Relaxed structures from a DFT study of the etch step *GeF3 + HF(g) → *GeF3-F + H (on 1 O) (HF splitting its H-F bond; once the site has reacted with 3 HF) on bare rutile GeO2(110)

They can include metastable forms, forms that only their symmetry keeps from distorting, and reference structures, such as a clean host or a free molecule. Many lattices were held, and may come from another functional. Learned potentials proposed many of the starting structures, and made any amorphous part.

A slab (4 F, 48 Ge, 4 H and 96 O atoms), relaxed in r2SCAN+rVV10 with the first 72 atoms held:
152
Lattice="10.6193 0 0 3.3333 10.0826 0 0 0 27.5" pbc="T T F"
O 6.471 0.84 6
O 8.796 2.521 6
O 11.121 4.201 6
O 2.828 5.881 6
O 5.153 7.562 6
O 7.478 9.242 6
Ge 5.308 0 7.066
Ge 7.633 1.681 7.066
Ge 9.959 3.361 7.066
Ge 12.284 5.041 7.066
Ge 3.99 6.722 7.066
Ge 6.316 8.402 7.066
O 8.778 0.096 7.162
O 4.163 1.584 7.163
O 11.103 1.776 7.162
O 6.489 3.264 7.163
O 2.809 3.457 7.162
O 8.814 4.944 7.163
O 5.135 5.137 7.162
O 11.139 6.625 7.163
O 7.46 6.818 7.162
O 2.846 8.305 7.163
O 9.786 8.498 7.162
O 5.171 9.986 7.163
Ge 10.618 0 7.459
Ge 2.324 1.68 7.459
Ge 4.649 3.361 7.459
Ge 6.975 5.041 7.459
Ge 9.3 6.722 7.459
Ge 11.626 8.402 7.459
O 6.47 0.84 8.44
O 8.796 2.52 8.44
O 11.121 4.2 8.44
O 2.827 5.881 8.44
O 5.153 7.561 8.44
O 7.478 9.242 8.44
O 10.617 0 9.256
O 2.323 1.68 9.256
O 4.649 3.361 9.256
O 6.974 5.041 9.256
O 9.299 6.722 9.256
O 11.625 8.402 9.256
Ge 6.47 0.84 10.282
Ge 8.795 2.52 10.282
Ge 11.121 4.2 10.282
Ge 2.827 5.881 10.282
Ge 5.152 7.561 10.282
Ge 7.478 9.242 10.282
O 8.347 0.692 10.391
O 4.593 0.988 10.39
O 10.672 2.372 10.391
O 6.918 2.668 10.39
O 2.378 4.053 10.391
O 9.244 4.349 10.39
O 4.704 5.733 10.391
O 11.569 6.029 10.39
O 7.029 7.413 10.391
O 3.275 7.71 10.39
O 9.355 9.094 10.391
O 5.601 9.39 10.39
Ge 1.161 0.84 10.512
Ge 3.486 2.52 10.512
Ge 5.811 4.201 10.512
Ge 8.137 5.881 10.512
Ge 10.462 7.562 10.512
Ge 12.788 9.242 10.512
O 10.617 -0.001 11.677
O 2.323 1.68 11.677
O 4.649 3.36 11.677
O 6.974 5.041 11.677
O 9.3 6.721 11.677
O 11.625 8.402 11.677
O 8.799 2.512 12.207
O 2.824 5.876 12.249
O 5.155 7.565 12.246
O 7.485 9.247 12.25
O 6.491 0.853 12.258
O 11.094 4.177 12.281
Ge 5.33 0.012 13.413
Ge 12.264 5.025 13.414
Ge 3.987 6.722 13.411
Ge 6.323 8.408 13.412
O 4.193 1.537 13.54
Ge 7.68 1.704 13.46
O 6.506 3.237 13.544
Ge 9.898 3.323 13.485
O 2.768 3.507 13.533
O 8.838 4.912 13.535
O 11.177 6.565 13.53
O 9.752 8.537 13.546
O 8.759 0.12 13.56
Ge 2.322 1.683 13.625
O 11.077 1.81 13.565
Ge 4.647 3.364 13.607
Ge 6.982 5.039 13.629
O 5.105 5.202 13.556
Ge 9.305 6.716 13.626
O 7.422 6.872 13.559
O 2.897 8.256 13.561
Ge 11.629 8.392 13.636
O 5.207 9.935 13.567
Ge 10.613 0.007 13.661
O 6.472 0.835 14.663
O 8.76 2.533 14.664
O 11.113 4.184 14.705
O 2.831 5.88 14.666
O 5.162 7.567 14.662
O 7.484 9.25 14.666
O 2.33 1.715 15.504
O 4.63 3.374 15.457
O 7.011 5.05 15.539
O 9.341 6.668 15.491
O 11.632 8.347 15.484
O 0.012 0.019 15.569
H 7.735 2.776 16.059
Ge 5.162 7.583 16.449
Ge 6.576 0.794 16.462
Ge 11.192 4.189 16.481
Ge 2.853 5.902 16.464
Ge 7.515 9.249 16.46
O 6.944 2.654 16.666
Ge 5.79 4.172 16.736
O 4.706 5.788 16.74
O 9.325 9.092 16.734
O 8.268 0.648 16.838
Ge 1.209 0.892 16.795
O 4.699 0.936 16.758
O 2.424 4.113 16.761
Ge 8.211 5.92 16.799
O 11.645 5.972 16.76
O 7.001 7.463 16.752
O 3.338 7.68 16.763
Ge 12.671 9.279 16.803
O 5.657 9.357 16.752
Ge 3.553 2.52 16.863
Ge 10.49 7.541 16.91
O 10.78 2.484 17.048
O 9.372 4.337 17
O 2.447 1.593 17.944
O 4.726 3.365 17.922
O 6.916 5.132 17.935
O 9.27 6.766 17.965
O 11.693 8.319 17.966
O 3.418 9.993 17.965
Ge 9.657 3.219 18.466
H 7.314 4.667 18.713
H 10.418 0.387 18.771
F 9.224 1.7 19.134
F 11.059 4.048 19.063
H 1.806 1.611 19.374
F 8.461 3.991 19.505
F 1.142 1.441 20.049

A slab (4 F, 48 Ge, 4 H and 96 O atoms), relaxed in r2SCAN+rVV10 with the first 72 atoms held:
152
Lattice="10.6193 0 0 3.3333 10.0826 0 0 0 27.5" pbc="T T F"
O 6.471 0.84 6
O 8.796 2.521 6
O 11.121 4.201 6
O 2.828 5.881 6
O 5.153 7.562 6
O 7.478 9.242 6
Ge 5.308 0 7.066
Ge 7.633 1.681 7.066
Ge 9.959 3.361 7.066
Ge 12.284 5.041 7.066
Ge 3.99 6.722 7.066
Ge 6.316 8.402 7.066
O 8.778 0.096 7.162
O 4.163 1.584 7.163
O 11.103 1.776 7.162
O 6.489 3.264 7.163
O 2.809 3.457 7.162
O 8.814 4.944 7.163
O 5.135 5.137 7.162
O 11.139 6.625 7.163
O 7.46 6.818 7.162
O 2.846 8.305 7.163
O 9.786 8.498 7.162
O 5.171 9.986 7.163
Ge 10.618 0 7.459
Ge 2.324 1.68 7.459
Ge 4.649 3.361 7.459
Ge 6.975 5.041 7.459
Ge 9.3 6.722 7.459
Ge 11.626 8.402 7.459
O 6.47 0.84 8.44
O 8.796 2.52 8.44
O 11.121 4.2 8.44
O 2.827 5.881 8.44
O 5.153 7.561 8.44
O 7.478 9.242 8.44
O 10.617 0 9.256
O 2.323 1.68 9.256
O 4.649 3.361 9.256
O 6.974 5.041 9.256
O 9.299 6.722 9.256
O 11.625 8.402 9.256
Ge 6.47 0.84 10.282
Ge 8.795 2.52 10.282
Ge 11.121 4.2 10.282
Ge 2.827 5.881 10.282
Ge 5.152 7.561 10.282
Ge 7.478 9.242 10.282
O 8.347 0.692 10.391
O 4.593 0.988 10.39
O 10.672 2.372 10.391
O 6.918 2.668 10.39
O 2.378 4.053 10.391
O 9.244 4.349 10.39
O 4.704 5.733 10.391
O 11.569 6.029 10.39
O 7.029 7.413 10.391
O 3.275 7.71 10.39
O 9.355 9.094 10.391
O 5.601 9.39 10.39
Ge 1.161 0.84 10.512
Ge 3.486 2.52 10.512
Ge 5.811 4.201 10.512
Ge 8.137 5.881 10.512
Ge 10.462 7.562 10.512
Ge 12.788 9.242 10.512
O 10.617 -0.001 11.677
O 2.323 1.68 11.677
O 4.649 3.36 11.677
O 6.974 5.041 11.677
O 9.3 6.721 11.677
O 11.625 8.402 11.677
O 8.796 2.516 12.201
O 2.821 5.879 12.244
O 5.165 7.588 12.25
O 6.465 0.851 12.269
O 11.091 4.182 12.279
O 7.479 9.259 12.277
Ge 7.669 1.7 13.443
Ge 12.262 5.032 13.411
Ge 3.993 6.731 13.392
O 8.755 0.124 13.526
O 6.503 3.241 13.547
Ge 9.891 3.326 13.48
O 2.759 3.508 13.526
O 8.837 4.912 13.539
O 5.104 5.207 13.53
O 11.178 6.567 13.542
Ge 6.342 8.422 13.466
O 9.753 8.531 13.546
Ge 8.647 10.081 13.477
Ge 10.603 0.011 13.634
O 4.185 1.549 13.576
Ge 2.319 1.687 13.615
O 11.076 1.817 13.56
Ge 4.644 3.375 13.587
Ge 6.979 5.045 13.622
Ge 9.301 6.72 13.631
O 7.426 6.869 13.559
O 2.891 8.258 13.56
Ge 11.625 8.399 13.631
O 5.199 9.949 13.599
O 5.15 7.547 14.648
O 6.514 0.827 14.664
O 8.759 2.526 14.655
O 11.111 4.177 14.703
O 2.833 5.871 14.66
O 7.49 9.242 14.745
O 4.603 3.448 15.43
O 10.556 0.055 15.538
O 2.3 1.754 15.537
O 7.006 5.061 15.535
O 9.338 6.667 15.498
O 11.614 8.387 15.482
H 7.717 2.818 15.996
Ge 5.143 7.588 16.428
Ge 6.582 0.827 16.462
Ge 11.167 4.223 16.472
Ge 2.841 5.906 16.457
O 4.709 1.015 16.633
O 6.924 2.685 16.6
O 5.576 9.371 16.621
Ge 1.17 0.825 16.719
Ge 5.785 4.2 16.729
O 11.638 5.989 16.748
O 6.954 7.447 16.734
O 3.317 7.685 16.732
O 9.359 9.136 16.715
Ge 7.511 9.264 16.694
Ge 3.588 2.547 16.766
O 2.397 4.104 16.792
O 4.687 5.796 16.754
Ge 8.182 5.945 16.795
Ge 12.64 9.282 16.802
Ge 10.458 7.573 16.909
O 8.269 0.695 16.963
O 9.392 4.313 17.021
O 10.845 2.465 17.08
O 4.708 3.371 17.897
O 3.413 9.974 17.947
O 2.462 1.562 17.982
O 6.915 5.126 17.951
O 9.245 6.779 17.959
O 11.686 8.309 17.969
H 2.994 0.869 18.441
Ge 9.7 3.083 18.435
F 7.328 9.457 18.462
H 7.303 4.526 18.629
H 10.354 0.444 18.692
F 8.147 3.321 19.192
F 10.856 4.126 19.188
F 9.916 1.677 19.469

A slab (4 F, 48 Ge, 4 H and 96 O atoms), relaxed in r2SCAN+rVV10 with the first 72 atoms held:
152
Lattice="10.6193 0 0 3.3333 10.0826 0 0 0 27.5" pbc="T T F"
O 6.471 0.84 6
O 8.796 2.521 6
O 11.121 4.201 6
O 2.828 5.881 6
O 5.153 7.562 6
O 7.478 9.242 6
Ge 5.308 0 7.066
Ge 7.633 1.681 7.066
Ge 9.959 3.361 7.066
Ge 12.284 5.041 7.066
Ge 3.99 6.722 7.066
Ge 6.316 8.402 7.066
O 8.778 0.096 7.162
O 4.163 1.584 7.163
O 11.103 1.776 7.162
O 6.489 3.264 7.163
O 2.809 3.457 7.162
O 8.814 4.944 7.163
O 5.135 5.137 7.162
O 11.139 6.625 7.163
O 7.46 6.818 7.162
O 2.846 8.305 7.163
O 9.786 8.498 7.162
O 5.171 9.986 7.163
Ge 10.618 0 7.459
Ge 2.324 1.68 7.459
Ge 4.649 3.361 7.459
Ge 6.975 5.041 7.459
Ge 9.3 6.722 7.459
Ge 11.626 8.402 7.459
O 6.47 0.84 8.44
O 8.796 2.52 8.44
O 11.121 4.2 8.44
O 2.827 5.881 8.44
O 5.153 7.561 8.44
O 7.478 9.242 8.44
O 10.617 0 9.256
O 2.323 1.68 9.256
O 4.649 3.361 9.256
O 6.974 5.041 9.256
O 9.299 6.722 9.256
O 11.625 8.402 9.256
Ge 6.47 0.84 10.282
Ge 8.795 2.52 10.282
Ge 11.121 4.2 10.282
Ge 2.827 5.881 10.282
Ge 5.152 7.561 10.282
Ge 7.478 9.242 10.282
O 8.347 0.692 10.391
O 4.593 0.988 10.39
O 10.672 2.372 10.391
O 6.918 2.668 10.39
O 2.378 4.053 10.391
O 9.244 4.349 10.39
O 4.704 5.733 10.391
O 11.569 6.029 10.39
O 7.029 7.413 10.391
O 3.275 7.71 10.39
O 9.355 9.094 10.391
O 5.601 9.39 10.39
Ge 1.161 0.84 10.512
Ge 3.486 2.52 10.512
Ge 5.811 4.201 10.512
Ge 8.137 5.881 10.512
Ge 10.462 7.562 10.512
Ge 12.788 9.242 10.512
O 10.617 -0.001 11.677
O 2.323 1.68 11.677
O 4.649 3.36 11.677
O 6.974 5.041 11.677
O 9.3 6.721 11.677
O 11.625 8.402 11.677
O 8.794 2.521 12.207
O 2.819 5.882 12.25
O 5.153 7.567 12.247
O 6.488 0.855 12.26
O 11.088 4.185 12.28
O 7.483 9.251 12.251
Ge 5.329 0.014 13.418
Ge 12.262 5.025 13.415
Ge 3.985 6.723 13.411
Ge 6.321 8.41 13.412
O 8.76 0.126 13.546
O 4.195 1.538 13.546
Ge 7.676 1.705 13.456
Ge 9.899 3.324 13.487
O 2.763 3.508 13.518
O 8.836 4.916 13.549
O 5.102 5.204 13.549
O 11.177 6.571 13.546
O 9.75 8.537 13.539
Ge 2.32 1.684 13.625
O 11.072 1.811 13.555
O 6.5 3.237 13.554
Ge 4.638 3.367 13.614
Ge 6.977 5.042 13.626
Ge 9.303 6.72 13.624
O 7.423 6.874 13.556
O 2.894 8.258 13.568
Ge 11.628 8.401 13.63
O 5.204 9.934 13.569
Ge 10.612 0.01 13.662
O 6.491 0.811 14.668
O 8.759 2.529 14.663
O 11.115 4.184 14.704
O 2.833 5.876 14.667
O 5.164 7.564 14.663
O 7.485 9.248 14.668
O 2.32 1.718 15.491
O 4.583 3.401 15.46
O 6.994 5.065 15.533
O 9.335 6.691 15.499
O 11.617 8.402 15.483
O 10.619 0.029 15.572
H 7.713 2.795 15.978
Ge 5.166 7.574 16.45
Ge 6.576 0.814 16.473
Ge 11.153 4.234 16.485
Ge 2.847 5.908 16.464
Ge 7.517 9.25 16.462
O 6.899 2.661 16.555
Ge 5.774 4.165 16.728
O 11.631 6.012 16.724
O 9.33 9.099 16.745
O 5.659 9.348 16.749
Ge 1.23 0.878 16.8
O 4.697 0.936 16.758
O 2.384 4.134 16.794
O 4.7 5.788 16.752
Ge 8.214 5.893 16.778
O 7.01 7.458 16.756
O 3.337 7.683 16.755
Ge 12.672 9.299 16.814
Ge 3.522 2.52 16.887
Ge 10.494 7.566 16.882
O 8.262 0.684 16.954
O 10.746 2.473 16.998
O 9.359 4.35 16.972
O 2.411 1.606 17.947
O 4.721 3.36 17.921
O 6.919 5.126 17.926
O 9.268 6.781 17.957
O 11.691 8.319 17.963
O 3.417 9.987 17.966
Ge 9.696 3.049 18.409
H 7.254 4.718 18.749
H 10.413 0.429 18.752
F 8.073 3.032 18.965
F 10.877 4.19 18.997
H 9.041 6.11 19.357
F 10.108 1.759 19.53
F 8.633 5.511 19.994

A slab (4 F, 48 Ge, 4 H and 96 O atoms), relaxed in r2SCAN+rVV10 with the first 72 atoms held:
152
Lattice="10.6193 0 0 3.3333 10.0826 0 0 0 27.5" pbc="T T F"
O 6.471 0.84 6
O 8.796 2.521 6
O 11.121 4.201 6
O 2.828 5.881 6
O 5.153 7.562 6
O 7.478 9.242 6
Ge 5.308 0 7.066
Ge 7.633 1.681 7.066
Ge 9.959 3.361 7.066
Ge 12.284 5.041 7.066
Ge 3.99 6.722 7.066
Ge 6.316 8.402 7.066
O 8.778 0.096 7.162
O 4.163 1.584 7.163
O 11.103 1.776 7.162
O 6.489 3.264 7.163
O 2.809 3.457 7.162
O 8.814 4.944 7.163
O 5.135 5.137 7.162
O 11.139 6.625 7.163
O 7.46 6.818 7.162
O 2.846 8.305 7.163
O 9.786 8.498 7.162
O 5.171 9.986 7.163
Ge 10.618 0 7.459
Ge 2.324 1.68 7.459
Ge 4.649 3.361 7.459
Ge 6.975 5.041 7.459
Ge 9.3 6.722 7.459
Ge 11.626 8.402 7.459
O 6.47 0.84 8.44
O 8.796 2.52 8.44
O 11.121 4.2 8.44
O 2.827 5.881 8.44
O 5.153 7.561 8.44
O 7.478 9.242 8.44
O 10.617 0 9.256
O 2.323 1.68 9.256
O 4.649 3.361 9.256
O 6.974 5.041 9.256
O 9.299 6.722 9.256
O 11.625 8.402 9.256
Ge 6.47 0.84 10.282
Ge 8.795 2.52 10.282
Ge 11.121 4.2 10.282
Ge 2.827 5.881 10.282
Ge 5.152 7.561 10.282
Ge 7.478 9.242 10.282
O 8.347 0.692 10.391
O 4.593 0.988 10.39
O 10.672 2.372 10.391
O 6.918 2.668 10.39
O 2.378 4.053 10.391
O 9.244 4.349 10.39
O 4.704 5.733 10.391
O 11.569 6.029 10.39
O 7.029 7.413 10.391
O 3.275 7.71 10.39
O 9.355 9.094 10.391
O 5.601 9.39 10.39
Ge 1.161 0.84 10.512
Ge 3.486 2.52 10.512
Ge 5.811 4.201 10.512
Ge 8.137 5.881 10.512
Ge 10.462 7.562 10.512
Ge 12.788 9.242 10.512
O 10.617 -0.001 11.677
O 2.323 1.68 11.677
O 4.649 3.36 11.677
O 6.974 5.041 11.677
O 9.3 6.721 11.677
O 11.625 8.402 11.677
O 8.798 2.528 12.21
O 5.16 7.565 12.249
O 6.49 0.85 12.252
O 11.086 4.186 12.29
O 2.811 5.882 12.25
O 7.482 9.245 12.253
Ge 5.324 0.015 13.411
Ge 12.257 5.019 13.436
Ge 3.986 6.723 13.404
Ge 6.318 8.412 13.422
O 8.763 0.126 13.545
O 4.192 1.536 13.539
Ge 7.679 1.707 13.453
O 6.501 3.237 13.543
Ge 9.909 3.326 13.509
O 2.764 3.508 13.518
O 5.105 5.204 13.543
O 9.748 8.531 13.544
Ge 2.319 1.685 13.631
O 11.075 1.807 13.563
Ge 4.639 3.365 13.606
O 8.837 4.925 13.57
Ge 6.975 5.039 13.614
O 11.17 6.571 13.554
Ge 9.303 6.722 13.618
O 7.426 6.874 13.567
O 2.899 8.262 13.559
Ge 11.633 8.401 13.606
O 5.204 9.933 13.568
Ge 10.614 0.01 13.67
O 6.478 0.8 14.649
O 8.758 2.528 14.662
O 11.114 4.189 14.732
O 2.844 5.895 14.656
O 5.168 7.564 14.672
O 7.482 9.243 14.674
O 4.588 3.392 15.446
O 2.321 1.711 15.494
O 6.98 5.06 15.527
O 9.327 6.711 15.542
O 11.641 8.394 15.454
O 0.015 0.02 15.59
H 7.735 2.772 16.022
Ge 6.562 0.803 16.454
O 6.863 2.643 16.499
Ge 2.859 5.92 16.451
Ge 5.173 7.583 16.463
Ge 7.504 9.246 16.471
Ge 11.184 4.207 16.558
O 2.433 4.146 16.708
Ge 5.762 4.148 16.714
Ge 8.187 5.847 16.749
O 11.643 6.03 16.679
O 9.32 9.067 16.748
O 8.247 0.649 16.847
O 4.698 0.922 16.763
Ge 1.17 0.966 16.823
O 4.714 5.795 16.758
O 7.031 7.427 16.787
Ge 10.544 7.586 16.782
O 3.345 7.695 16.778
O 5.664 9.338 16.793
Ge 12.685 9.315 16.818
Ge 3.517 2.524 16.873
O 10.681 2.485 16.999
O 9.355 4.415 16.986
O 2.405 1.633 17.947
O 4.717 3.354 17.914
O 11.68 8.319 17.943
O 6.939 5.058 17.952
O 9.273 6.813 18.01
O 3.376 10.061 18.01
Ge 9.699 3.271 18.591
F 11.279 4.276 18.564
F 8.117 2.565 18.675
H 7.312 4.505 18.666
H 9.593 6.228 18.726
H 10.37 0.53 18.769
F 9.123 4.594 19.647
F 10.388 2.069 19.66

A slab (4 F, 48 Ge, 4 H and 96 O atoms), relaxed in r2SCAN+rVV10 with the first 72 atoms held:
152
Lattice="10.6193 0 0 3.3333 10.0826 0 0 0 27.5" pbc="T T F"
O 6.471 0.84 6
O 8.796 2.521 6
O 11.121 4.201 6
O 2.828 5.881 6
O 5.153 7.562 6
O 7.478 9.242 6
Ge 5.308 0 7.066
Ge 7.633 1.681 7.066
Ge 9.959 3.361 7.066
Ge 12.284 5.041 7.066
Ge 3.99 6.722 7.066
Ge 6.316 8.402 7.066
O 8.778 0.096 7.162
O 4.163 1.584 7.163
O 11.103 1.776 7.162
O 6.489 3.264 7.163
O 2.809 3.457 7.162
O 8.814 4.944 7.163
O 5.135 5.137 7.162
O 11.139 6.625 7.163
O 7.46 6.818 7.162
O 2.846 8.305 7.163
O 9.786 8.498 7.162
O 5.171 9.986 7.163
Ge 10.618 0 7.459
Ge 2.324 1.68 7.459
Ge 4.649 3.361 7.459
Ge 6.975 5.041 7.459
Ge 9.3 6.722 7.459
Ge 11.626 8.402 7.459
O 6.47 0.84 8.44
O 8.796 2.52 8.44
O 11.121 4.2 8.44
O 2.827 5.881 8.44
O 5.153 7.561 8.44
O 7.478 9.242 8.44
O 10.617 0 9.256
O 2.323 1.68 9.256
O 4.649 3.361 9.256
O 6.974 5.041 9.256
O 9.299 6.722 9.256
O 11.625 8.402 9.256
Ge 6.47 0.84 10.282
Ge 8.795 2.52 10.282
Ge 11.121 4.2 10.282
Ge 2.827 5.881 10.282
Ge 5.152 7.561 10.282
Ge 7.478 9.242 10.282
O 8.347 0.692 10.391
O 4.593 0.988 10.39
O 10.672 2.372 10.391
O 6.918 2.668 10.39
O 2.378 4.053 10.391
O 9.244 4.349 10.39
O 4.704 5.733 10.391
O 11.569 6.029 10.39
O 7.029 7.413 10.391
O 3.275 7.71 10.39
O 9.355 9.094 10.391
O 5.601 9.39 10.39
Ge 1.161 0.84 10.512
Ge 3.486 2.52 10.512
Ge 5.811 4.201 10.512
Ge 8.137 5.881 10.512
Ge 10.462 7.562 10.512
Ge 12.788 9.242 10.512
O 10.617 -0.001 11.677
O 2.323 1.68 11.677
O 4.649 3.36 11.677
O 6.974 5.041 11.677
O 9.3 6.721 11.677
O 11.625 8.402 11.677
O 6.488 0.857 12.249
O 8.809 2.514 12.209
O 5.156 7.569 12.25
O 11.097 4.172 12.292
O 2.822 5.866 12.252
O 7.48 9.247 12.251
Ge 5.33 0.008 13.405
Ge 12.255 5.021 13.438
Ge 3.987 6.721 13.406
Ge 6.323 8.404 13.421
O 8.757 0.118 13.55
O 4.189 1.538 13.546
Ge 7.684 1.706 13.457
O 6.509 3.241 13.542
Ge 9.907 3.329 13.509
O 2.768 3.5 13.548
O 8.835 4.915 13.546
O 11.176 6.564 13.525
O 2.897 8.255 13.548
O 9.749 8.535 13.538
Ge 10.611 0.002 13.64
Ge 2.326 1.681 13.618
O 11.089 1.805 13.588
Ge 4.651 3.369 13.592
Ge 6.984 5.041 13.637
O 5.112 5.206 13.552
Ge 9.305 6.716 13.63
O 7.421 6.871 13.562
Ge 11.628 8.389 13.625
O 5.21 9.937 13.572
O 6.455 0.829 14.642
O 8.765 2.527 14.661
O 11.116 4.188 14.736
O 2.85 5.885 14.661
O 5.161 7.574 14.674
O 7.478 9.249 14.671
O 4.637 3.403 15.436
O 2.352 1.695 15.545
O 9.333 6.683 15.493
O 11.631 8.331 15.465
O 3.342 10.067 15.547
O 7.012 5.067 15.567
H 7.757 2.76 16.108
Ge 6.565 0.798 16.442
Ge 2.866 5.906 16.455
Ge 5.166 7.597 16.465
Ge 7.501 9.248 16.466
O 6.882 2.637 16.575
Ge 11.176 4.207 16.562
O 8.269 0.629 16.709
Ge 1.129 0.9 16.745
O 2.446 4.11 16.716
O 11.67 6.004 16.699
O 9.311 9.114 16.741
O 4.658 0.949 16.755
Ge 3.583 2.561 16.767
Ge 5.814 4.179 16.754
O 4.72 5.796 16.769
Ge 8.268 5.863 16.821
O 6.988 7.478 16.794
O 3.345 7.689 16.779
Ge 12.651 9.271 16.776
O 5.635 9.4 16.788
Ge 10.493 7.543 16.887
O 10.781 2.449 16.999
O 9.36 4.315 17.003
O 4.714 3.362 17.906
O 2.448 1.624 18.002
O 6.974 5.076 17.984
O 9.287 6.781 17.962
O 11.678 8.339 17.955
O 3.361 10.047 17.974
Ge 9.722 3.224 18.619
F 11.271 4.266 18.591
H 10.33 0.516 18.719
H 2.029 2.165 18.696
F 8.335 2.198 18.666
H 7.361 4.646 18.776
F 10.651 2.087 19.63
F 8.962 4.353 19.721

A slab (4 F, 48 Ge, 4 H and 96 O atoms), relaxed in r2SCAN+rVV10 with the first 72 atoms held:
152
Lattice="10.6193 0 0 3.3333 10.0826 0 0 0 27.5" pbc="T T F"
O 6.471 0.84 6
O 8.796 2.521 6
O 11.121 4.201 6
O 2.828 5.881 6
O 5.153 7.562 6
O 7.478 9.242 6
Ge 5.308 0 7.066
Ge 7.633 1.681 7.066
Ge 9.959 3.361 7.066
Ge 12.284 5.041 7.066
Ge 3.99 6.722 7.066
Ge 6.316 8.402 7.066
O 8.778 0.096 7.162
O 4.163 1.584 7.163
O 11.103 1.776 7.162
O 6.489 3.264 7.163
O 2.809 3.457 7.162
O 8.814 4.944 7.163
O 5.135 5.137 7.162
O 11.139 6.625 7.163
O 7.46 6.818 7.162
O 2.846 8.305 7.163
O 9.786 8.498 7.162
O 5.171 9.986 7.163
Ge 10.618 0 7.459
Ge 2.324 1.68 7.459
Ge 4.649 3.361 7.459
Ge 6.975 5.041 7.459
Ge 9.3 6.722 7.459
Ge 11.626 8.402 7.459
O 6.47 0.84 8.44
O 8.796 2.52 8.44
O 11.121 4.2 8.44
O 2.827 5.881 8.44
O 5.153 7.561 8.44
O 7.478 9.242 8.44
O 10.617 0 9.256
O 2.323 1.68 9.256
O 4.649 3.361 9.256
O 6.974 5.041 9.256
O 9.299 6.722 9.256
O 11.625 8.402 9.256
Ge 6.47 0.84 10.282
Ge 8.795 2.52 10.282
Ge 11.121 4.2 10.282
Ge 2.827 5.881 10.282
Ge 5.152 7.561 10.282
Ge 7.478 9.242 10.282
O 8.347 0.692 10.391
O 4.593 0.988 10.39
O 10.672 2.372 10.391
O 6.918 2.668 10.39
O 2.378 4.053 10.391
O 9.244 4.349 10.39
O 4.704 5.733 10.391
O 11.569 6.029 10.39
O 7.029 7.413 10.391
O 3.275 7.71 10.39
O 9.355 9.094 10.391
O 5.601 9.39 10.39
Ge 1.161 0.84 10.512
Ge 3.486 2.52 10.512
Ge 5.811 4.201 10.512
Ge 8.137 5.881 10.512
Ge 10.462 7.562 10.512
Ge 12.788 9.242 10.512
O 10.617 -0.001 11.677
O 2.323 1.68 11.677
O 4.649 3.36 11.677
O 6.974 5.041 11.677
O 9.3 6.721 11.677
O 11.625 8.402 11.677
O 8.791 2.531 12.219
O 2.803 5.884 12.247
O 5.141 7.579 12.24
O 6.486 0.878 12.273
O 11.095 4.198 12.281
O 7.474 9.263 12.25
Ge 5.328 0.024 13.416
Ge 12.257 5.024 13.446
Ge 3.976 6.724 13.392
Ge 6.315 8.414 13.408
O 8.753 0.149 13.545
Ge 7.677 1.729 13.491
O 11.077 1.809 13.525
Ge 9.927 3.334 13.466
O 2.771 3.504 13.525
O 5.093 5.198 13.526
O 7.402 6.877 13.522
O 9.746 8.56 13.494
O 4.187 1.538 13.567
Ge 2.314 1.689 13.633
O 6.505 3.24 13.566
Ge 4.64 3.366 13.625
O 8.829 4.927 13.566
Ge 6.963 5.05 13.617
O 11.168 6.575 13.556
Ge 9.29 6.739 13.603
O 2.883 8.268 13.577
Ge 11.616 8.413 13.624
O 5.201 9.936 13.587
Ge 10.604 0.019 13.657
O 2.855 5.862 14.649
O 6.475 0.837 14.694
O 8.805 2.566 14.678
O 11.143 4.13 14.731
O 5.157 7.55 14.652
O 7.486 9.236 14.669
O 9.244 6.814 15.441
O 2.268 1.74 15.515
O 4.611 3.372 15.485
O 6.907 5.075 15.527
O 11.562 8.443 15.466
O 10.579 0.076 15.566
H 8.91 3.678 15.797
Ge 2.809 5.901 16.44
Ge 5.121 7.576 16.435
Ge 6.528 0.775 16.495
O 9.219 4.335 16.513
Ge 7.475 9.249 16.462
Ge 11.096 4.242 16.579
O 11.594 6.034 16.553
O 4.638 0.934 16.747
Ge 8.157 5.925 16.699
O 3.291 7.679 16.688
O 5.618 9.349 16.718
Ge 1.185 0.863 16.808
O 6.804 2.599 16.827
O 2.356 4.14 16.782
Ge 5.716 4.18 16.781
O 4.67 5.801 16.796
O 6.956 7.458 16.788
O 9.275 9.093 16.817
Ge 12.625 9.284 16.795
Ge 3.473 2.52 16.906
Ge 10.449 7.536 16.867
O 8.221 0.663 16.951
H 7.75 2.648 17.047
O 10.725 2.488 17.278
O 6.961 5.058 17.941
O 9.276 6.636 17.886
O 11.66 8.281 17.941
O 3.396 9.903 17.938
O 2.372 1.579 17.973
O 4.612 3.407 17.959
F 10.965 4.567 18.478
H 7.429 4.523 18.612
H 10.345 0.26 18.762
Ge 10.412 2.881 19.067
F 8.807 3.53 19.262
F 9.866 1.315 19.674
F 11.524 3.067 20.343
